compound, symmetry, theory, remark, magnetization M [Bohr magnetons per atom]
Na2AgP, No. 63, r2SCAN+rVV10, -, 0.00
GaAlS3, No. 9, DFT-HSE06, -, 0.00
Ti2TaTl, No. 225, DFT-r2SCAN, -, 0.00
Y3BiS6, No. 11, DFT-r2SCAN, -, 0.00
Sm2MnRhO6, No. 2, DFT-r2SCAN, 4f moments left out, 0.00
Ba3SrMo4O16, No. 81, r2SCAN+U, -, 0.00
Cu2Te2Se, P-1, DFT-r2SCAN, -, 0.00
Sc4GeTe4, No. 76, r2SCAN+rVV10, -, 0.00
ilmenite-type sodium niobate, No. 148, rev-vdW-DF2, -, 0.00
Ca2Ge3O8, No. 12, r2SCAN+rVV10, -, 0.00
La2Te, No. 62, DFT-r2SCAN, -, 0.00
Cu6Zn2Ge, No. 2, DFT-PBEsol, -, 0.00
LaCoNiAs2, No. 129, DFT-r2SCAN, -, 0.00
Ba4GaSn3, No. 25, DFT-r2SCAN, the magnetic order is undecided, 0.06
wittichenite BiCu3S3, -, DFT-r2SCAN, -, 0.00
YIrAl, No. 62, DFT-r2SCAN, -, 0.00